First-principles data

DFT-r2SCAN gives MgAg$_{9}$Ga$_{2}$ (space group P4/mmm, no. 123) an average volume of magnesium atoms by Bader partitioning of 6.2 Å^3, an average volume of silver atoms by Bader partitioning of 18.6 Å^3 and an average volume of gallium atoms by Bader partitioning of 15.7 Å^3.
DFT-r2SCAN gives NbAu$_{3}$Zn$_{2}$ (space group P4/mmm, no. 123) an elastic stiffness C11 of 188 GPa, an elastic stiffness C12 of 128 GPa, an elastic stiffness C13 of 143 GPa, an elastic stiffness C33 of 165 GPa, an elastic stiffness C44 of 65.3 GPa and an elastic stiffness C66 of 50.6 GPa.
r2SCAN+rVV10 gives RbGdCdTe$_{3}$ (space group Cmcm, no. 63) a splitting between the top valence band and the next same-spin band of 0.05 eV.
DFT-r2SCAN predicts that Li$_{6}$Ac$_{2}$O$_{5}$(O$_{2}$) (space group P-1, no. 2) has an electron density-of-states effective mass of 2.8 m₀, a N$_{c}$ at 300 K of 1.2e+20 cm⁻³, a gap to the next-higher conduction band of 1.41 eV, a m$_{h}$* of 1.9 m₀, a hole DOS effective mass of 5.1 m₀ and an effective density of states in the valence band at 300 K of 2.9e+20 cm⁻³.
r2SCAN+rVV10 gives CsCmTe2 (space group R-3m) a principal EFG component V$_{zz}$ at the Cs site of -9.68 ×10²¹ V/m², a Cs quadrupolar asymmetry parameter η$_{Q}$ of 0.00, a Cs NQCC (absolute value) of 0.803 MHz, a highest NQR transition frequency for Cs of 0.172 MHz, a principal EFG component V$_{zz}$ at the Te site of -0.65 ×10²¹ V/m² and a Te quadrupolar asymmetry parameter η$_{Q}$ of 0.10.
r2SCAN+rVV10 shifted to the HSE06 gap gives RbEuPSe4 (space group P2_1/m) a 589 nm refractive index along an indicatrix axis inclined at 10° to b of 2.09, a refractive index (589 nm, 10° from c) of 2.13 and an index of refraction at 589 nm approximately perpendicular to the bc-plane of 2.28.
r2SCAN+rVV10 predicts that CsYIn$_{2}$Br$_{6}$ (space group R3, no. 146) has an average volume of cesium atoms by Bader partitioning of 40.1 Å^3, an average volume of yttrium atoms by Bader partitioning of 15.1 Å^3, an average volume of indium atoms by Bader partitioning of 34.5 Å^3 and an average volume of bromine atoms by Bader partitioning of 41.6 Å^3.
DFT-r2SCAN gives Mo2Rh2Pt (space group C2/c) an interband part of Im ε(ω) at a photon energy of 3 eV of 32 and an interband part of Im ε(ω) at a photon energy of 5 eV of 10.
r2SCAN+U gives Ba$_{2}$CaYCo$_{8}$O$_{14}$ (space group P1, no. 1) an electron density-of-states effective mass of 15 m₀, a N$_{c}$ at 300 K of 1.4e+21 cm⁻³, a separation between the lowest conduction band and the next one of the same spin of 0.16 eV, a m$_{h}$* of 23 m₀, a hole DOS effective mass of 9.8 m₀ and an effective density of states in the valence band at 300 K of 7.7e+20 cm⁻³.
r2SCAN+U gives NiFe$_{2}$(PO$_{4}$)$_{2}$ (space group P2$_{1}$, no. 4) a band-gap shift per unit pressure of 8.6 meV/GPa, a calculated ∂E$_{g}$/∂(ln V) of -0.85 eV, a calculated volume deformation potential of the minimum direct band gap of -0.80 eV, a logarithmic volume derivative of the magnetic moment of 0.05 and an incompressibility K of 98.1 GPa.
DFT-r2SCAN predicts that Hf4Zn3Ga (space group Pmm2) has a plasma frequency ω$_{p}$ of 4.42 eV, a root-mean-square Fermi velocity of 4.52 ×10⁵ m/s, a product of resistivity and mean free path of 12.1 ×10⁻¹⁶ Ω m², an ω$_{p}$,min of 2.83 eV, a maximum plasma frequency of 5.88 eV and a figure of merit ρλ along the optimal transport axis of 7.11 ×10⁻¹⁶ Ω m².
r2SCAN+U gives V$_{7}$Sb$_{3}$O$_{24}$ (space group P1, no. 1) a formation energy relative to the convex hull of 0.0 meV per atom, a ρ$_{calc}$ of 3.44 g cm⁻³ and a formation energy per atom including spin-orbit coupling of -2.120 eV/atom.
DFT-r2SCAN gives CaPt$_{2}$Al$_{2}$ (space group I4/mmm, no. 139) a L* value of 88, a color coordinate a* of -4, a b* of 14 and a CIELAB chroma of 14.
DFT-r2SCAN predicts that Cu4Au5Zn4 (space group I4/m) has a bulk modulus of 135 GPa.
DFT-r2SCAN predicts that K3ScTa2O8 (space group P-3m1) has an average volume per atom of 16.4 Å³ per atom.
DFT-r2SCAN predicts that Y2Ir4SnGe3 (space group P-4m2) has a reflectance at a wavelength of 450 nm of 42 %, a reflectance at a wavelength of 550 nm of 51 %, a reflectance at a wavelength of 633 nm of 52 % and a reflectance at a wavelength of 650 nm of 52 %.